Calculated properties

[r2SCAN+rVV10] CoHf2Se6 [P-3m1, #164]: average volume per atom = 23 Å3/atom
[r2SCAN+rVV10] Br2O3 [P-1]: average volume per atom = 19 Å3/atom
[DFT-r2SCAN] Sc5Si6 [Cmmm]: average volume per atom = 18 Å3/atom
[r2SCAN+rVV10] CrHfNSe2 [P-1]: average volume per atom = 17 Å3/atom
[DFT-r2SCAN] Ga2O2Zn [P-1, #2]: average volume per atom = 14 Å3/atom
[r2SCAN+rVV10] Mn2GeSe5 [R-3m]: average volume per atom = 21 Å3/atom
[r2SCAN+rVV10] MgMn2P4Rh2 [P21/m, #11]: average volume per atom = 14 Å3/atom
[DFT-r2SCAN] As4BaFe4 [Pmm2, #25]: average volume per atom = 20 Å3/atom
[r2SCAN+rVV10] LiGa(CO3)2·10H2O [P-1, #2]: average volume per atom = 7 Å3/atom
[DFT-r2SCAN] C3Nb3Pd4 [P4/nmm, #129]: average volume per atom = 13 Å3/atom
[r2SCAN+rVV10] PtS2Sn [Pmc21, #26], spin polarisation off: average volume per atom = 20 Å3/atom
[DFT-r2SCAN] BeN2P [P21/c, #14]: average volume per atom = 9 Å3/atom